Computed values

## wet hydrolysis step breaking the Si–C bond of SiF3–C2H5, a low-k film cluster model with or without prior plasma exposure, 3 further explicit waters, in pure water, associative path
ωB97M-V/C-PCM//B3LYP-D4 results
remark: this method missed its lab check
free energy of activation ΔG_act (25 °C, max. rise from reactants or any prior minimum): 156.5 kJ/mol
log10 of the Eyring rate constant per bond (s⁻¹) in pure water at 25 °C: -14.6

## hydrolysis of the Sc–O bond in the Sc2O3 cluster model ScCl2(H2O)-OSc(OH)2(H2O) by H2O in aqueous solution, 3 further explicit waters, in pure water, hydrolysis
PBE0-D3(BJ)/SMD//B3LYP-D4 results
remark: this method missed its lab check; the metal has fewer neighbors than in many solids, so may react far more easily than its film; the metal may hold too few waters; ωB97M-V's barriers on metals are below measured ones; forms with a further bridge, which can be much lower, were left out
free energy of activation ΔG_act (25 °C, max. rise from reactants or any prior minimum): 49.9 kJ/mol
log10 of the Eyring rate constant per bond (s⁻¹) in pure water at 25 °C: 4.1

## aqueous oxidation of the Si-H bond of Si-H at a corner of a ten-atom cage cut from silicon and capped with H, as on a (111) face (a cluster model of silicon) by peracetic acid with HF, 3 further explicit waters, etchant at 1 mol/L, its parts already together, one-step oxidation
ωB97M-V/C-PCM//B3LYP-D4 results
remark: this method missed its lab check
free energy of activation ΔG_act (25 °C, max. rise from reactants or any prior minimum): 142.6 kJ/mol
common logarithm of the transition-state theory (TST) rate per bond per second with 1 molar pre-associated etchant at 25 °C: -12.2

## the aqueous cleavage of the Si-H bond of SiH2(CH3)-H (a cluster model of hydrogen-rich SiC or SiCO) by OH⁻, 3 further explicit waters, etchant at 1 mol/L, an alternative to the lowest path found, associative path
r2SCAN-D4/SMD//B3LYP-D4 results
remark: this method missed its lab check
free energy of activation ΔG_act (25 °C, max. rise from reactants or any prior minimum): 69.3 kJ/mol

## aqueous Al-Sb scission with H3PO4 as the etching species (Al(OH)2(H2O)-SbH2 cluster for AlSb), 3 further explicit waters, etchant at 1 mol/L, an alternative to the lowest path found, a path on which the metal first binds the new group
r2SCAN-D4/SMD//B3LYP-D4 results
remark: this method missed its lab check; the metal has fewer neighbors than in many solids, so may react far more easily than its film; the metal may hold too few waters; ωB97M-V's barriers on metals are below measured ones
free energy of activation ΔG_act (25 °C, max. rise from reactants or any prior minimum): 45.9 kJ/mol

## the aqueous cleavage of the Si-N bond of Si(NHSiH3)(OH)2-NHSiH3 (a cluster model of silicon nitride) by HF with H3PO4, 3 further explicit waters, etchant at 1 mol/L, its parts already together, an alternative to the lowest path found, associative path
PBE0-D3(BJ)/SMD//B3LYP-D4 results
remark: this method missed its lab check; ωB97M-V's Si-N barriers are far below those from measured etch rates
free energy of activation ΔG_act (25 °C, max. rise from reactants or any prior minimum): 43.3 kJ/mol

## Ti-O cleavage by aqueous acetic acid in a Ti(OH)3-OTi(OH)3 cluster representing TiO2, 3 further explicit waters, etchant at 1 mol/L, a path on which the metal first binds the new group
ωB97M-V/C-PCM//B3LYP-D4 results
remark: this method missed its lab check; rough, as its top isn't a saddle; B3LYP-D4 and ωB97M-V disagree, so the saddle may be misplaced; the metal has fewer neighbors than in many solids, so may react far more easily than its film; the metal may hold too few waters; ωB97M-V's barriers on metals are below measured ones; forms with a further bridge, which can be much lower, were left out
effective activation Gibbs energy at 25 °C (maximum rise above the lowest preceding minimum, reactants and off-path minima included): 67.3 kJ/mol
decadic logarithm of the Eyring–Polanyi rate per bond in s⁻¹ at 25 °C with etchant at 1 mol dm⁻³: 1.0

## Si–Si bond breaking by F⁻ attack on Si(OH)3-SiH2F in water (cluster model for Si), 3 further explicit waters, etchant at 1 mol/L, an alternative to the lowest path found, associative path
DLPNO-CCSD(T)/CBS//B3LYP-D4 plus ωB97M-V/SMD solvation results
remark: this method missed its lab check
free energy of activation ΔG_act (25 °C, max. rise from reactants or any prior minimum): 56.6 kJ/mol

## aqueous Cd-Se scission with HBr as the etching species (Cd(OH)(H2O)2-SeH cluster for CdSe), 3 further explicit waters, etchant at 1 mol/L, its parts already together, a path on which the metal first binds the new group
r2SCAN-D4/SMD//B3LYP-D4 results
remark: this method missed its lab check; the metal has fewer neighbors than in many solids, so may react far more easily than its film; the metal may hold too few waters; ωB97M-V's barriers on metals are below measured ones
free energy of activation ΔG_act (25 °C, max. rise from reactants or any prior minimum): 50.6 kJ/mol
common logarithm of the transition-state theory (TST) rate per bond per second with 1 molar pre-associated etchant at 25 °C: 3.9

## aqueous Si-O scission with HF as the etching species (Si(OH)2F-OSiH3 cluster for SiO2), 1 further explicit water, etchant at 1 mol/L, an alternative to the lowest path found, associative path
DLPNO-CCSD(T)/CBS//B3LYP-D4 plus ωB97M-V/SMD solvation results
remark: this method missed its lab check; a structure keeps a stray imaginary mode
free energy of activation ΔG_act (25 °C, max. rise from reactants or any prior minimum): 67.3 kJ/mol

## Ge-Ge bond oxidation of Ge(OH)3-GeH3 (germanium cluster model) by H2O2 with NH3 in aqueous solution, 3 further explicit waters, etchant at 1 mol/L, its parts already together, multistep oxidation
r2SCAN-D4/SMD//B3LYP-D4 results
remark: this method missed its lab check; ωB97M-V's barriers for Ge and SiGe are far above those from measured etch rates
free energy of activation ΔG_act (25 °C, max. rise from reactants or any prior minimum): 47.2 kJ/mol
common logarithm of the transition-state theory (TST) rate per bond per second with 1 molar pre-associated etchant at 25 °C: 4.5

## the aqueous cleavage of the Zn-O bond of Zn(OH)(H2O)2-OSn(OH)3 (a cluster model of an oxide of In, Ga, Zn or Sn, such as IGZO or ITO) by HF, 3 further explicit waters, etchant at 1 mol/L, a path on which the metal first binds the new group
ωB97M-V/C-PCM//B3LYP-D4 results
remark: this method missed its lab check; the metal has fewer neighbors than in many solids, so may react far more easily than its film; the metal may hold too few waters; ωB97M-V's barriers on metals are below measured ones; forms with a further bridge, which can be much lower, were left out
free energy of activation ΔG_act (25 °C, max. rise from reactants or any prior minimum): 35.6 kJ/mol
decadic logarithm of the Eyring–Polanyi rate per bond in s⁻¹ at 25 °C with etchant at 1 mol dm⁻³: 6.6

## rupture of the Hf-O bond in Hf(OH)3-OY(OH)2(H2O), a doped or mixed HfO2 cluster model, by HCl (aq), 3 further explicit waters, etchant at 1 mol/L, its parts already together, a path on which the metal first binds the new group
ωB97M-V/SMD//B3LYP-D4 results
remark: this method missed its lab check; the metal has fewer neighbors than in many solids, so may react far more easily than its film; the metal may hold too few waters; ωB97M-V's barriers on metals are below measured ones; forms with a further bridge, which can be much lower, were left out
free energy of activation ΔG_act (25 °C, max. rise from reactants or any prior minimum): 64.3 kJ/mol
common logarithm of the transition-state theory (TST) rate per bond per second with 1 molar pre-associated etchant at 25 °C: 1.5

## H2O2-induced Si–Ge bond oxidation with F⁻ participation in aqueous medium for a cluster mimicking SiGe (SiH3-GeH3), 3 further explicit waters, etchant at 1 mol/L, its parts already together, multistep oxidation
r2SCAN-D4/SMD//B3LYP-D4 results
remark: this method missed its lab check; ωB97M-V's barriers for Ge and SiGe are far above those from measured etch rates
free energy of activation ΔG_act (25 °C, max. rise from reactants or any prior minimum): 64.9 kJ/mol
common logarithm of the transition-state theory (TST) rate per bond per second with 1 molar pre-associated etchant at 25 °C: 1.4

## hydrolysis of the In–P bond in the InP cluster model In(OH)2(H2O)-PH2 by H2O in aqueous solution, 6 further explicit waters, in pure water, hydrolysis
ωB97M-V/SMD//B3LYP-D4 results
remark: this method missed its lab check; the metal has fewer neighbors than in many solids, so may react far more easily than its film; the metal may hold too few waters; ωB97M-V's barriers on metals are below measured ones
free energy of activation ΔG_act (25 °C, max. rise from reactants or any prior minimum): 96.3 kJ/mol
log10 of the Eyring rate constant per bond (s⁻¹) in pure water at 25 °C: -4.1

## Si–Si bond breaking by HF attack on Si(OH)3-SiH(SiH3)2 in water (cluster model for Si), 3 further explicit waters, etchant at 1 mol/L, associative path
ωB97M-V/SMD//B3LYP-D4 results
remark: this method missed its lab check
free energy of activation ΔG_act (25 °C, max. rise from reactants or any prior minimum): 60.9 kJ/mol
decadic logarithm of the Eyring–Polanyi rate per bond in s⁻¹ at 25 °C with etchant at 1 mol dm⁻³: 2.1
base-10 logarithm of the second-order rate constant per bond in L/(mol·s) from the Eyring equation at 25 °C and infinite dilution: 2.1